Q: What does r²SCAN give for hexagonal CaBi$_4$Si$_3$O$_{13}$ (P6$_3$)?
A: The shear modulus is 46 GPa and the Young's modulus is 117 GPa.

Task: estimate the r²SCAN result for tetragonal TaPt (P4/mmm).
Answer: shear modulus 129 GPa and Young's modulus 333 GPa

Task: estimate the r²SCAN result for orthorhombic Na$_3$InV$_2$O$_8$ (Pnnm).
Answer: shear modulus 41 GPa and Young's modulus 105 GPa

Q: What does r²SCAN give for triclinic ThPa$_3$V$_5$Si$_3$O$_{28}$ (P1)?
A: The shear modulus is 25 GPa and the Young's modulus is 68 GPa.

Task: estimate the r²SCAN result for orthorhombic Mn$_5$Ge$_2$ (Ibam).
Answer: shear modulus 53 GPa and Young's modulus 100 GPa

Task: estimate the r²SCAN result for hexagonal HfTi$_2$WC$_4$ (P6$_3$/mmc).
Answer: shear modulus 209 GPa and Young's modulus 506 GPa

Q: What does r²SCAN give for tetragonal CoZnGa (P4/nmm)?
A: The shear modulus is 48.4 GPa and the Young's modulus is 130 GPa.

Q: What does r2SCAN+rVV10 give for tetragonal Li$_2$CaSiO$_4$ (I$\bar{4}$2m)?
A: The shear modulus is 63 GPa and the Young's modulus is 158 GPa.